First-principles data

We ran LDA on Ni (started as Fmmm) and found that its net moment is 0.7 μB/atom. Experiment gives it a saturation moment per atom of 0.6 μB (fcc).
When CoPdPt2Ni4 (space group Pmmm, no. 47) is calculated with TPSS, the net moment is 0.7 μB/atom.
We ran rev-vdW-DF2 on Fe2SeTe (space group P4mm) and found that its net moment is 0.9 μB/atom.
We ran PBEsol on CoRh (space group P21/m, no. 11) (on the lattice of CoFe) and found that its net moment is 0.8 μB/atom.
We ran PBEsol on MnHg2Ga2 (space group Fmmm, no. 69) (remark: not the ground state) and found that its net moment is 0.2 μB/atom.
When Mn2ZrTiO6 (space group R3, no. 146) (+1.2% biaxial strain in the (0001) plane) is calculated with PBEsol (remark: not the ground state), the net moment is 1.0 μB/atom.
We ran PBE on La3MnAl2O9 (space group P4/mmm) and found that its net moment is 0.3 μB/atom.
When TmP (space group Fm-3m) is calculated with r2SCAN, the net moment is 0.9 μB/atom.
We ran PBE on a free-standing 2D crystal of MnGaAlS4 (+4.5% uniaxial strain in its plane, at right angles to a shortest lattice vector, other dimensions held) and found that its net moment is 0.6 μB/atom.
When H2CoO2 (space group P-3m1) (-1.5% biaxial strain in the (0001) plane) is calculated with r2SCAN+rVV10, the net moment is 0.6 μB/atom.
When TaNiAl (space group Amm2) is calculated with PBE, the net moment is 0.0 μB/atom.
When CoZn (space group P-6m2, no. 187) (+0.75% biaxial strain in the (0001) plane) is calculated with PBEsol, the net moment is 0.6 μB/atom.
When perovskite RbFeF3 is calculated with optB86b-vdW (remark: not the ground state), the net moment is 0.0 μB/atom. When RbFeF3 (phase not stated) is measured, the saturation moment per atom is 0.103 μB (1.46 K, weak spontaneous moment).
When Cr3MnTe4 (space group P2/m) is calculated with r2SCAN, the net moment is 2.0 μB/atom.
We ran PBE on Sr4Mn3P5 (space group Amm2) and found that its net moment is 0.0 μB/atom.
We ran PBEsol on IrCoAl2 (space group P4/mmm) and found that its net moment is 0.0 μB/atom.